Simulation summary

fluorinated m-HfO$_{2}$(-111), F areal density 18.3 × 10¹⁴ cm⁻², reaction Hf(acac)3* + F* → Hf vacancy + HfF(acac)3(g) at a top Hf atom (originally bonded to 6 F; already out on the surface, 6.3 Å from its lattice site), reconstructed surface, 1.31 nm² cell by HSE06-D3(BJ)//r2SCAN+rVV10 (remark: not checked against measurements; crowded by its periodic images; the surface has many rebuilt forms, and lower ones may exist; the surface is metastable, as it has a lower form) -> E$_{des}$(etch product) 4.27 eV
α-AlF3(01-12) at its fivefold site, reaction Al(CH3COO)3* → Al vacancy + Al(CH3COO)3(g) at a top Al atom (originally bonded to 5 F), 1.92 nm² cell by rev-vdW-DF2//r2SCAN+rVV10 (remark: not checked against measurements; a state may be metastable) -> E$_{des}$(etch product) 4.70 eV